SevenNet-l3i5 (machine-learned potential) predicts that WGeV [I4mm] has a formation enthalpy of -0.12 eV atom⁻¹.
PET-MAD-S 1.6 (machine-learned potential) gives TiMoC [I-4m2] a formation enthalpy of -0.48 eV atom⁻¹.
DFT-PBEsol predicts that Mg2Ni3N [R-3m] has a formation enthalpy of 0.12 eV atom⁻¹.
DFT (r2SCAN) predicts that Ag2CuAl [P3m1] has a formation enthalpy of 0.00 eV atom⁻¹.
PET-OMat-S (machine-learned potential) predicts that Al2AsSb [P-4m2] has a formation enthalpy of -0.28 eV atom⁻¹.
r2SCAN+rVV10 gives Zr2P2S [P-3m1] a formation enthalpy of -1.11 eV atom⁻¹.
DFT (LDA) predicts that Ga3Pt [Pm-3n] has a formation enthalpy of -0.29 eV atom⁻¹.
DFT (r2SCAN) predicts that TiNbMoAl5 [P4/mmm] (remark: doubtful: it includes the strain energy of another functional's geometry) has a formation enthalpy of -0.32 eV atom⁻¹.
DFT-PBE gives Ti2VCN2 [I4mm] (remark: doubtful: it includes the strain energy of another functional's geometry) a formation enthalpy of -1.22 eV atom⁻¹.
r2SCAN+rVV10 gives VPd2 [Immm] (remark: doubtful: it includes the strain energy of another functional's geometry) a formation enthalpy of -0.28 eV atom⁻¹.
optB88-vdW gives NaAlGe [P4/nmm] a formation enthalpy of -0.27 eV atom⁻¹.
DFT-PBEsol predicts that Nb2IrCu [Pmm2] has a formation enthalpy of -0.23 eV atom⁻¹.
r2SCAN+D3(BJ) predicts that Ta2PtAl5 [P4/mmm] has a formation enthalpy of -0.32 eV atom⁻¹.
DFT (r2SCAN) predicts that ZrMoC [I41md] has a formation enthalpy of -0.37 eV atom⁻¹.
r2SCAN+rVV10 predicts that Pd2ZrSi2 [I4/mmm] has a formation enthalpy of -0.83 eV atom⁻¹.
DFT-PBEsol gives half-Heusler ScAuSn a formation enthalpy of -0.83 eV atom⁻¹.
DFT-PBE gives NbMo3N4 [P-6m2] (remark: doubtful: it includes the strain energy of another functional's geometry) a formation enthalpy of -0.58 eV atom⁻¹.
DFT (r2SCAN) predicts that CaIn2 [P6_3/mmc] has a formation enthalpy of -0.60 eV atom⁻¹.
DFT-PBE predicts that InScN2 [P-4m2] has a formation enthalpy of -0.74 eV atom⁻¹.
PET-OMAD-S (machine-learned potential) predicts that NaZn2 [Fd-3m] has a formation enthalpy of 0.00 eV atom⁻¹.
DFT (r2SCAN) predicts that Ti3AlC [Pm-3m] has a formation enthalpy of -0.70 eV atom⁻¹.
DFT-PBEsol gives Mo2PtCu [P4mm] a formation enthalpy of 0.03 eV atom⁻¹.
DFT-PBE gives TaP (tantalum phosphide) [P-6m2] a formation enthalpy of -1.00 eV atom⁻¹.
DFT-PBEsol gives Zr2VCN2 [P-3m1] (remark: doubtful) a formation enthalpy of -1.28 eV atom⁻¹.